{"compound": "β-gallium oxide", "space_group": "#12", "system": "O-site F", "method": "a hydrogen-like model (on r²SCAN's band mass)", "remark": "a hydrogen-like estimate", "defect's donor level by HSE06, below the conduction-band bottom [eV]": 0.03, "defect's deepest level by HSE06, from the nearer band edge [eV]": 0.03}
{"compound": "Au", "space_group": "Fm-3m", "method": "DFT (PBEsol)", "mean energy of a set of vacancies [eV]": 0.63}
{"compound": "rhombohedral PbZn₁₅Ti₁₆O₄₈", "space_group": "#146", "method": "HSEsol", "calculated band gap [eV]": 3.02}
{"compound": "orthorhombic Sc₃AsS₂", "space_group": "#71", "method": "HSE06 with spin-orbit coupling", "narrowing of HSE06's band gap by spin-orbit coupling [eV]": 0.00}
{"compound": "tetragonal Gd₂Cu₂Tl", "space_group": "#127", "method": "DFT (r2SCAN)", "bulk modulus [GPa]": 73}
{"compound": "tetragonal AcGaN", "space_group": "#129", "method": "hybrid DFT (HSE06)", "calculated band gap [eV]": 0.00}
{"compound": "B2 NiGa", "space_group": "#221", "method": "DFT (PBEsol)", "energy of formation [eV/atom]": -0.41, "lab value": "formation enthalpy -91 kJ/mol, or -0.47 eV/atom (B2)"}
{"compound": "rhombohedral ScCl₃ (scandium chloride)", "space_group": "#148", "system": "nonmagnetic calculation", "method": "r²SCAN+rVV10", "density [g/cm³]": 2.46, "cohesive energy [eV/atom]": 4.55, "lab value": "ScCl3 (R-3): density 2.38 g/cm³, cohesive energy 4.45 eV per atom (heats of formation)"}